DFT results

RbLiZrF6 (space group P312) | GGA-PBEsol | elastic tensor component C33 33.06 GPa | elastic tensor component C44 11.73 GPa | ν (Hill average) 0.303 | speed of sound (longitudinal, polycrystalline) 3.510 km s⁻¹ | shear sound speed (polycrystalline) 1.866 km s⁻¹ | elastic Debye temperature θ_D 240.5 K
TiSiO4 (space group I-4) | GGA-PBEsol | elastic tensor component C33 126.8 GPa | elastic tensor component C44 32.73 GPa | ν (Hill average) 0.385 | speed of sound (longitudinal, polycrystalline) 8.494 km s⁻¹ | shear sound speed (polycrystalline) 3.670 km s⁻¹ | elastic Debye temperature θ_D 450.2 K
CuGeAsS (space group R3m) | GGA-PBEsol | elastic tensor component C33 157.9 GPa | elastic tensor component C44 30.34 GPa | ν (Hill average) 0.301 | speed of sound (longitudinal, polycrystalline) 4.966 km s⁻¹ | shear sound speed (polycrystalline) 2.649 km s⁻¹ | elastic Debye temperature θ_D 326.1 K
MgSnSeO6 (space group P312) | GGA-PBEsol | elastic tensor component C33 156.2 GPa | elastic tensor component C44 41.32 GPa | ν (Hill average) 0.291 | speed of sound (longitudinal, polycrystalline) 6.192 km s⁻¹ | shear sound speed (polycrystalline) 3.361 km s⁻¹ | elastic Debye temperature θ_D 500.3 K
Ca2AuSn (space group P4/mmm) | GGA-PBEsol | elastic tensor component C33 79.20 GPa | elastic tensor component C44 34.62 GPa | direction-averaged Drude plasma frequency 5.670 eV | ω_p (basal plane) 6.418 eV | ħω_p,c 3.752 eV | mean ρ_0 × λ over crystal directions 13.87 10⁻¹⁶ Ω m²
Ta2CoAl3 (space group R-3m) | WC | elastic tensor component C33 355.9 GPa | elastic tensor component C44 121.8 GPa | ν (Hill average) 0.236 | speed of sound (longitudinal, polycrystalline) 6.002 km s⁻¹ | shear sound speed (polycrystalline) 3.527 km s⁻¹ | elastic Debye temperature θ_D 477.3 K
AgCuCdSiTe4 (space group I-4) | GGA-PBEsol | elastic tensor component C33 64.73 GPa | elastic tensor component C44 25.94 GPa | ν (Hill average) 0.339 | speed of sound (longitudinal, polycrystalline) 3.615 km s⁻¹ | shear sound speed (polycrystalline) 1.783 km s⁻¹ | elastic Debye temperature θ_D 194.4 K
NbIn3 (space group I4/mmm) | HSE06 hybrid DFT | elastic tensor component C33 199.2 GPa | elastic tensor component C44 57.71 GPa | ν (Hill average) 0.246 | speed of sound (longitudinal, polycrystalline) 4.646 km s⁻¹ | shear sound speed (polycrystalline) 2.695 km s⁻¹ | elastic Debye temperature θ_D 324.6 K
Ag2ScBO4 (space group I-4) | GGA-PBEsol | elastic tensor component C33 181.2 GPa | elastic tensor component C44 3.07 GPa | ν (Hill average) 0.462
MgCaRh2Ge2 (space group P4mm) | GGA-PBEsol | elastic tensor component C33 92.83 GPa | elastic tensor component C44 28.70 GPa | direction-averaged Drude plasma frequency 3.677 eV | ω_p (basal plane) 3.679 eV | ħω_p,c 3.673 eV | mean ρ_0 × λ over crystal directions 18.20 10⁻¹⁶ Ω m²
Ga3AlP2Sb2 (space group P3m1) | GGA-PBEsol | elastic tensor component C33 140.8 GPa | elastic tensor component C44 29.27 GPa | ν (Hill average) 0.270 | empirically predicted hardness H_V 5.292 GPa | speed of sound (longitudinal, polycrystalline) 4.891 km s⁻¹ | shear sound speed (polycrystalline) 2.746 km s⁻¹
Lu2PbCl2 (space group R-3m) | rVV10 | elastic tensor component C33 34.67 GPa | elastic tensor component C44 13.97 GPa | ν (Hill average) 0.286